Simulation summary

With r²SCAN, we obtain for the (201) surface of V5Mn2Ru (space group P4/mmm) a surface energy per unit area of 2.9 J m-2.
With r²SCAN, we obtain for a (10-10) slab of Zr3WC4 (space group P6_3/mmc) a surface energy per unit area of 2.4 J m-2.
Calculations on a (0001) slab of 4Hb-tantalum disulphide with optB86b-vdW yield a surface energy per unit area of 0.2 J m-2.
Calculations on a (01-12) slab of TaMo5HTe6I2 (space group P3_1) with r²SCAN yield a surface energy per unit area of 0.3 J m-2.
Calculations on the (100) surface of TaSiAs (space group Pnma) with r²SCAN yield a surface energy per unit area of 1.8 J m-2.
Calculations on a (11-1) slab of Sr2CdS3 (space group P2/m) with r²SCAN+rVV10 yield a surface energy per unit area of 0.6 J m-2.
Calculations on a (001) slab of Sn(CN2)2 (space group Pbcn) with r²SCAN+rVV10 yield a surface energy per unit area of 0.7 J m-2.
With r²SCAN, we obtain for a (11-3) slab of Na2Ta5N8 (space group P2/m) a surface energy per unit area of 1.1 J m-2.
With r²SCAN+rVV10, we obtain for the (010) surface of monoclinic Cu2SiS3 (space group Cc) a surface energy per unit area of 0.7 J m-2.
With r²SCAN, we obtain for a (011) slab of Ta3WNi2 (space group Fmm2) (no spin) a surface energy per unit area of 3.1 J m-2.
Calculations on the (10-1) surface of Ag2Se (space group P21/c) with r²SCAN (remark: perhaps lowered by a distortion) yield a surface energy per unit area of 0.4 J m-2.
With r²SCAN, we obtain for a (10-2) slab of Li2Hf6Os5Cu2Sb6 (space group C2) a surface energy per unit area of 1.6 J m-2.
Calculations on a (100) slab of BaNi2P4 (space group Cccm) (no spin) with r²SCAN yield a surface energy per unit area of 0.7 J m-2.
With r²SCAN, we obtain for a (221) slab of TaGe (space group P2_13) a surface energy per unit area of 2.1 J m-2.
With r²SCAN, we obtain for the (111) surface of Ni5Pt3 (space group P4/mmm) a surface energy per unit area of 2.0 J m-2.
With r²SCAN, we obtain for the (10-11) surface of beta-AgI (space group P63mc) a surface energy per unit area of 0.1 J m-2.
With r²SCAN, we obtain for a (021) slab of BeZnGa2As2Te2 (space group P222_1) a surface energy per unit area of 0.5 J m-2.
With r²SCAN, we obtain for a (100) slab of Bi3Ni2CoO8 (space group Pmc2_1) a surface energy per unit area of 0.6 J m-2.
Calculations on a (111) slab of RhPdIn2 (space group Fm-3m) with r²SCAN yield a surface energy per unit area of 1.1 J m-2.
With r²SCAN, we obtain for a (201) slab of trirutile zinc antimonate a surface energy per unit area of 1.4 J m-2.
Calculations on a (211) slab of Ca24PtSn3O32 (space group Pm-3m) with r²SCAN (remark: may be polar) yield a surface energy per unit area of 1.8 J m-2.
Calculations on a (10-10) slab of Zr3SnC2 MAX phase with r²SCAN yield a surface energy per unit area of 1.8 J m-2.
With r²SCAN, we obtain for a (2-1-13) slab of AlCrO3 (space group R-3) a surface energy per unit area of 2.0 J m-2.
With r²SCAN, we obtain for a (113) slab of SnGe3 (space group P-4m2) a surface energy per unit area of 0.9 J m-2.
With r²SCAN, we obtain for a (100) slab of LuCuSe2 (space group Pnma) a surface energy per unit area of 0.5 J m-2.
With r²SCAN, we obtain for a (10-10) slab of HfNi2Zn3 (space group P6/mmm) (no spin) a surface energy per unit area of 1.7 J m-2.
Calculations on the (110) surface of Mo2ZnSi2 (space group P4/mbm) with r²SCAN yield a surface energy per unit area of 2.1 J m-2.
With r²SCAN, we obtain for a (20-1) slab of Li2Ta5Os3Ir3Al2Sn3 (space group C2) (remark: may be polar) a surface energy per unit area of 2.4 J m-2.
With r²SCAN, we obtain for the (110) surface of WNiPd (space group Pmmn) (no spin) a surface energy per unit area of 2.3 J m-2.
Calculations on a (021) slab of La3AgSb2Te2 (space group Cc) with r²SCAN+rVV10 yield a surface energy per unit area of 0.8 J m-2.
Calculations on a (150) slab of MgAl4As4Te (space group Cmc2_1) with r²SCAN+rVV10 yield a surface energy per unit area of 0.7 J m-2.
With r²SCAN, we obtain for the (001) surface of BaTi5O11 (space group P21/c) (remark: perhaps lowered by a distortion) a surface energy per unit area of 0.9 J m-2.